* Ru7Rh2Ni (space group P3m1): DFT (PBEsol) density of states N(E) averaged over approximately EF ± 0.2 eV 0.969 states/eV per atom